First-principles data

With DFT-r2SCAN, we obtain for monoclinic Ag3 P2 S8 Y1 (C2/c, monoclinic) a vibrational free energy (50 K) of 40 meV/atom, a vibrational free energy (100 K) of 36 meV/atom, a vibrational free energy (200 K) of 16 meV/atom, a vibrational free energy (298 K) of -13 meV/atom, a vibrational free energy (600 K) of -142 meV/atom and a vibrational free energy (1000 K) of -372 meV/atom.